Relaxed structures from a DFT study of N on O's site next to Na on Zn's site in ZnO (P63mc)

They can include metastable forms, forms that only their symmetry keeps from distorting, and reference structures, such as a clean host or a free molecule. Many lattices were held, and may come from another functional. Learned potentials proposed many of the starting structures, and made any amorphous part.

A supercell with the defect (1 N, 1 Na, 35 O and 35 Zn atoms, charge -1, net moment 1 μB), relaxed in r2SCAN:
72
Lattice="1.6177 -8.4059 -5.2115 -1.6177 8.4059 -5.2115 9.7063 0 -5.2115" pbc="T T T"
O 8.088 -0.921 -13.642
Zn 9.705 -1.889 -13.031
Zn 8.075 0.959 -13.029
O 4.856 0.909 -11.06
O 8.063 6.544 -11.062
O 8.09 -4.679 -11.048
O 6.482 -1.852 -11.041
O 9.695 -1.9 -11.049
O 8.055 0.952 -11.05
O 6.454 3.738 -11.05
Zn 9.713 -3.757 -10.419
Zn 6.492 -3.717 -10.418
Zn 1.621 -0.952 -10.431
Zn 4.851 -0.943 -10.406
Zn 8.11 -0.912 -10.435
Zn 3.239 1.862 -10.424
Zn 6.442 1.872 -10.416
Zn 4.842 4.675 -10.411
Zn 8.064 4.688 -10.415
O 3.259 -3.777 -8.462
O 1.619 -1.131 -8.512
O 8.081 -0.923 -8.458
O -0.161 1.97 -8.513
O 3.397 1.96 -8.507
O 8.05 -6.532 -8.444
O 6.481 -3.724 -8.443
O 9.677 -3.707 -8.448
O 4.855 -0.946 -8.43
O 6.493 1.864 -8.448
O 8.058 4.639 -8.446
O 1.619 4.663 -8.439
O 4.869 4.711 -8.441
Zn 6.465 -7.491 -7.815
Zn 1.615 -4.65 -7.836
Zn 4.873 -4.676 -7.821
Zn 8.091 -4.674 -7.814
Zn 3.232 -1.904 -7.822
Zn 6.479 -1.863 -7.809
Zn 9.69 -1.855 -7.819
Na 1.614 0.927 -7.84
Zn 4.863 0.936 -7.819
Zn 8.094 0.937 -7.819
Zn 3.255 3.741 -7.819
Zn 6.447 3.72 -7.814
Zn -0.024 3.751 -7.819
Zn 1.624 6.527 -7.822
Zn 4.855 6.56 -7.805
O 3.239 -7.482 -5.856
O 1.622 -4.663 -5.863
O 4.862 -4.668 -5.852
O 8.087 0.924 -5.851
O 1.639 6.526 -5.854
O 3.247 -1.909 -5.837
O 6.472 -1.864 -5.834
O 4.888 0.933 -5.838
O -0.027 3.773 -5.837
O 3.269 3.764 -5.837
N 1.618 0.935 -5.562
Zn 1.621 -6.538 -5.22
Zn 3.24 -3.766 -5.203
Zn 1.62 -0.955 -5.221
Zn 4.838 -0.933 -5.227
Zn 8.085 -0.925 -5.194
Zn -0.015 1.888 -5.221
Zn 3.256 1.878 -5.224
Zn 6.491 1.865 -5.201
Zn 1.621 4.657 -5.223
O 1.619 -0.961 -3.213
O 4.852 -0.942 -3.248
O -0.013 1.883 -3.216
O 3.257 1.87 -3.219
Zn 1.618 0.934 -2.64

A supercell with the defect (1 N, 1 Na, 35 O and 35 Zn atoms, charge -1, net moment 1 μB), relaxed in HSE06:
72
Lattice="1.6177 -8.4059 -5.2115 -1.6177 8.4059 -5.2115 9.7063 0 -5.2115" pbc="T T T"
O 8.087 -0.922 -13.644
Zn 9.705 -1.89 -13.035
Zn 8.076 0.958 -13.033
O 9.692 -1.898 -11.051
O 4.857 0.911 -11.06
O 8.056 0.949 -11.051
O 6.456 3.738 -11.051
O 8.062 6.543 -11.061
O 8.088 -4.679 -11.048
O 6.48 -1.853 -11.042
Zn 9.71 -3.755 -10.42
Zn 6.49 -3.718 -10.42
Zn 1.618 -0.952 -10.43
Zn 4.85 -0.941 -10.409
Zn 8.106 -0.915 -10.435
Zn 3.241 1.863 -10.423
Zn 6.445 1.872 -10.418
Zn 4.844 4.675 -10.414
Zn 8.067 4.687 -10.417
O 3.258 -3.777 -8.459
O 1.618 -1.129 -8.509
O 8.081 -0.925 -8.456
O -0.16 1.968 -8.511
O 3.397 1.959 -8.505
O 8.051 -6.532 -8.444
O 6.48 -3.724 -8.444
O 9.678 -3.707 -8.448
O 4.855 -0.945 -8.432
O 6.495 1.864 -8.448
O 8.061 4.638 -8.447
O 1.62 4.663 -8.44
O 4.872 4.709 -8.442
Zn 6.465 -7.489 -7.816
Zn 1.616 -4.655 -7.834
Zn 4.872 -4.675 -7.82
Zn 8.09 -4.673 -7.818
Zn 3.231 -1.902 -7.825
Zn 6.477 -1.862 -7.812
Zn 9.692 -1.856 -7.818
Na 1.615 0.929 -7.842
Zn 4.865 0.937 -7.822
Zn 8.095 0.936 -7.82
Zn -0.022 3.749 -7.823
Zn 3.256 3.741 -7.822
Zn 6.451 3.72 -7.816
Zn 1.624 6.526 -7.821
Zn 4.856 6.559 -7.807
O 1.621 -4.66 -5.86
O 4.862 -4.666 -5.85
O 8.086 0.924 -5.851
O 1.636 6.527 -5.852
O 3.238 -7.48 -5.849
O 3.247 -1.906 -5.839
O 6.47 -1.865 -5.835
O 4.887 0.932 -5.839
O -0.025 3.773 -5.839
O 3.265 3.765 -5.839
N 1.618 0.935 -5.557
Zn 1.618 -6.536 -5.219
Zn 3.241 -3.763 -5.206
Zn 1.618 -0.964 -5.218
Zn 4.839 -0.933 -5.226
Zn 8.083 -0.926 -5.198
Zn -0.022 1.892 -5.218
Zn 3.264 1.884 -5.22
Zn 6.489 1.864 -5.203
Zn 1.621 4.659 -5.221
O 1.619 -0.959 -3.209
O 4.852 -0.942 -3.245
O -0.011 1.88 -3.212
O 3.256 1.871 -3.213
Zn 1.62 0.934 -2.635

A supercell with the defect (1 N, 1 Na, 35 O and 35 Zn atoms, charge -1, net moment 1 μB), relaxed in PBEsol:
72
Lattice="1.6177 -8.4059 -5.2115 -1.6177 8.4059 -5.2115 9.7063 0 -5.2115" pbc="T T T"
O 8.09 -0.92 -13.642
Zn 9.706 -1.891 -13.032
Zn 8.073 0.961 -13.029
O 9.699 -1.896 -11.05
O 4.858 0.908 -11.061
O 8.058 0.953 -11.05
O 6.454 3.738 -11.052
O 8.061 6.542 -11.062
O 8.091 -4.678 -11.049
O 6.483 -1.851 -11.042
Zn 9.713 -3.754 -10.419
Zn 6.492 -3.718 -10.419
Zn 1.62 -0.954 -10.435
Zn 4.851 -0.943 -10.404
Zn 8.111 -0.913 -10.437
Zn 3.241 1.864 -10.429
Zn 6.445 1.873 -10.416
Zn 4.843 4.677 -10.411
Zn 8.065 4.686 -10.415
O 3.259 -3.78 -8.462
O 1.619 -1.14 -8.517
O 8.081 -0.924 -8.459
O -0.169 1.974 -8.52
O 3.405 1.963 -8.515
O 8.048 -6.532 -8.445
O 6.481 -3.722 -8.445
O 9.676 -3.707 -8.449
O 4.853 -0.946 -8.429
O 6.494 1.864 -8.449
O 8.057 4.637 -8.448
O 1.619 4.658 -8.439
O 4.871 4.713 -8.442
Zn 6.466 -7.493 -7.815
Zn 4.874 -4.672 -7.82
Zn 8.09 -4.673 -7.816
Zn 1.614 -4.65 -7.835
Zn 3.23 -1.907 -7.82
Zn 6.478 -1.861 -7.809
Zn 9.689 -1.857 -7.816
Na 1.614 0.929 -7.841
Zn 4.865 0.937 -7.818
Zn 8.093 0.935 -7.818
Zn -0.026 3.75 -7.818
Zn 3.259 3.74 -7.817
Zn 6.447 3.719 -7.814
Zn 1.628 6.521 -7.819
Zn 4.857 6.562 -7.804
O 3.238 -7.481 -5.857
O 1.622 -4.66 -5.864
O 4.862 -4.664 -5.853
O 8.084 0.923 -5.852
O 1.64 6.524 -5.853
O 3.243 -1.906 -5.836
O 6.469 -1.863 -5.835
O 4.884 0.935 -5.839
O -0.027 3.769 -5.837
O 3.269 3.761 -5.837
N 1.619 0.936 -5.544
Zn 1.618 -6.536 -5.224
Zn 3.24 -3.764 -5.203
Zn 1.62 -0.941 -5.214
Zn 4.836 -0.931 -5.228
Zn 8.083 -0.926 -5.193
Zn -0.005 1.881 -5.219
Zn 3.246 1.873 -5.22
Zn 6.488 1.865 -5.201
Zn 1.622 4.655 -5.223
O 1.62 -0.967 -3.206
O 4.852 -0.943 -3.249
O -0.015 1.883 -3.213
O 3.26 1.873 -3.215
Zn 1.619 0.933 -2.645

A supercell with the defect (1 N, 1 Na, 35 O and 35 Zn atoms, charge -1, net moment 1 μB), relaxed in RPBE:
72
Lattice="1.6177 -8.4059 -5.2115 -1.6177 8.4059 -5.2115 9.7063 0 -5.2115" pbc="T T T"
O 8.089 -0.92 -13.639
Zn 9.707 -1.886 -13.031
Zn 8.082 0.96 -13.028
O 4.852 0.909 -11.06
O 8.064 6.547 -11.062
O 8.092 -4.679 -11.045
O 9.698 -1.901 -11.049
O 6.483 -1.848 -11.038
O 8.054 0.956 -11.049
O 6.453 3.74 -11.048
Zn 9.718 -3.76 -10.417
Zn 6.496 -3.714 -10.415
Zn 1.621 -0.947 -10.43
Zn 4.849 -0.943 -10.401
Zn 8.115 -0.91 -10.438
Zn 3.231 1.857 -10.423
Zn 6.438 1.874 -10.415
Zn 4.839 4.675 -10.409
Zn 8.062 4.691 -10.413
O 3.26 -3.776 -8.462
O 1.618 -1.112 -8.506
O 8.082 -0.923 -8.459
O 3.378 1.948 -8.501
O -0.142 1.959 -8.509
O 8.052 -6.535 -8.44
O 6.484 -3.722 -8.441
O 9.681 -3.709 -8.446
O 4.853 -0.947 -8.426
O 6.489 1.862 -8.446
O 8.053 4.64 -8.444
O 1.619 4.659 -8.438
O 4.866 4.711 -8.438
Zn 6.463 -7.493 -7.816
Zn 4.876 -4.674 -7.822
Zn 8.094 -4.675 -7.813
Zn 1.614 -4.648 -7.84
Zn 3.228 -1.902 -7.82
Zn 6.481 -1.86 -7.806
Zn 9.693 -1.854 -7.819
Na 1.613 0.926 -7.823
Zn 4.857 0.934 -7.818
Zn 8.096 0.937 -7.82
Zn -0.02 3.745 -7.816
Zn 3.253 3.736 -7.817
Zn 6.442 3.718 -7.811
Zn 1.625 6.524 -7.822
Zn 4.854 6.563 -7.801
O 3.238 -7.484 -5.871
O 1.624 -4.668 -5.866
O 4.862 -4.672 -5.852
O 8.09 0.923 -5.852
O 1.636 6.527 -5.854
O 3.244 -1.912 -5.836
O 6.47 -1.863 -5.831
O 4.888 0.935 -5.838
O -0.029 3.774 -5.835
O 3.271 3.767 -5.836
N 1.618 0.937 -5.57
Zn 1.628 -6.543 -5.22
Zn 3.24 -3.771 -5.202
Zn 1.62 -0.944 -5.231
Zn 4.834 -0.931 -5.23
Zn 8.083 -0.926 -5.191
Zn -0.007 1.884 -5.232
Zn 3.249 1.877 -5.237
Zn 6.494 1.864 -5.198
Zn 1.621 4.658 -5.224
O 1.621 -0.964 -3.22
O 4.851 -0.944 -3.25
O -0.015 1.886 -3.225
O 3.26 1.874 -3.228
Zn 1.62 0.935 -2.659
